First-principles data

With PET-OMAD-S (machine-learned potential), we obtain for VTiTaC$_3$ [I4mm] a bulk modulus of 279 GPa.
With SevenNet-l3i5+D3(BJ) (machine-learned potential), we obtain for a sheet of Sn$_2$PtSSe$_5$ [Cm] (thickness of 2 layers) a cleavage energy E$_{cl}$ of 0.41 J/m2.
Calculations on In$_3$AlGa$_2$N$_6$ [Cm] with GFN1-xTB (tight binding) yield a Hill shear modulus of 37.06 GPa, a VRH Young's modulus of 97.30 GPa, a Γ-point frequency of the computational cell's topmost phonon branch of 501.6 cm-1, a Poisson's ratio (Voigt–Reuss–Hill average) of 0.313, a Vickers hardness H$_V$ from an empirical formula of 5.596 GPa and a polycrystalline longitudinal sound velocity of 4.945 km s⁻¹.
Calculations on the (100) face of ordered Cd$_{0.2}$Zn$_{0.8}$S$_{0.2}$Se$_{0.8}$ [Imm2] (t$_{film}$ = 6.0 Å) with RPBE yield an E$_{vac}$ − E$_{VBM}$ of 5.62 eV.
Calculations on YAlN$_2$ [P4/mmm] with GGA-PBE yield a bulk modulus of 173 GPa.
Calculations on Sc$_5$AlN$_6$ [C2/m] with vdW-DF yield a calculated max. energy gap near E$_F$ of 0.215 eV and a calculated E$_{gap}$ (HOMO-LUMO) of 0.215 eV.
With PBE0@PBE, we obtain for a sheet of ordered GaTe$_{0.25}$Se$_{0.75}$ [Cm] (layer count 1) a calculated band gap of 3.13 eV.
With GGA-PBE, we obtain for neutral antimony on the ruthenium site in marcasite-type RuSb$_2$ [Pnnm] ((001)-oriented, in-plane biaxial strain of +0.8%, supercell size 24 atoms) an average displacement of first-nearest-neighbor atoms away from the defect site of 0.266 Å and a max. displacement of host atoms of 0.367 Å.
Calculations on MgAl$_3$B$_8$ [Pmmm] with GGA-PBEsol yield an a-axis lattice constant of 3.266 Å, a lattice parameter b of 5.239 Å and a c-axis length of 6.026 Å.
Calculations on the (11-20) face of ordered Mg$_{0.5}$Zn$_{0.5}$S$_{0.5}$Se$_{0.5}$ [P3m1] (t$_{film}$ = 4.0 Å) with PET-MAD-S 1.6 (machine-learned potential) yield a γ$_{surf}$ of 0.38 J/m2.
With RPBE+D4, we obtain for a sheet of Ga$_3$SeS$_2$ [C2/m] (thickness of 3 layers) an E$_{vac}$ − E$_{VBM}$ of 5.41 eV.
With r2SCAN0, we obtain for S substituting for P (next to 4 Al) in InAl2P2As [P3m1] (1 in 8) (remark: doubtful) a M$_{tot}$ per cell of 0.500 μ_B and a largest local magnetic moment (spin contribution) of 0.008 μ_B.